We ran SG4 on the monoclinic Ti₆C₃N₂ (110) surface in C2/m (13.0 Å thick film) (remark: doubtful: it includes the strain energy of another functional's geometry) and found that its surface energy per unit area is 3.01 J m⁻². We ran r2SCAN+rVV10 on neutral Si_Tc in FeSi-type TcSi (32-atom host supercell, Tc-rich regime) (remark: doubtful: it includes the strain energy of another functional's geometry) and found that its formation energy is 2.74 eV. When rhombohedral nickel lead fluoride NiPbF₆ in R3̄ is calculated with PBEsol, the largest local magnetic moment (spin contribution) is 1.636 μ_B. When hexagonal ordered Hf₀.₅Ti₀.₅Te in P6̄2m is calculated with r2SCAN, the ρ is 8.877 g/cm3, the mean distance to the closest neighbouring atom is 2.843 angstrom, the a-axis lattice constant is 6.458 angstrom, the c is 7.482 angstrom, the mean Ti–neighbor distance (6 nearest neighbors) is 2.846 angstrom and the mean Hf–neighbor distance (6 nearest neighbors) is 2.857 angstrom. We ran PBEsol on Tl2CdGeSe4 in I-42m and found that its cell volume per atom is 26.3 Å³ per atom. We ran r2SCAN+rVV10 on neutral Vac_Ti in trigonal titanium manganese telluride TiMnTe₄ in P3̄m1 (supercell of 24 atoms) and found that its mean radial displacement of the defect's first coordination shell (positive outward) is -0.029 angstrom and its max. displacement of host atoms is 0.072 angstrom. We ran HSE06 on Sb_Ti in rock-salt TiN in Fm3̄m (1-in-27 replacement) (remark: doubtful: it includes the strain energy of another functional's geometry) and found that its substitutional energy is 8.14 eV. We ran PET-MAD-S 1.6 (machine-learned potential) on the tetragonal In₂CuAsSe₂ (100) surface in I4̄m2 (4.2 Å thick film) and found that its surface energy per unit area is 0.40 J m⁻².